First-principles data

Task: estimate the DFT (PBEsol) result for the (001) surface plane of zirconium digermanide [Cmcm] (slab thickness = 7.5 Å).
Answer: work function 4.21 eV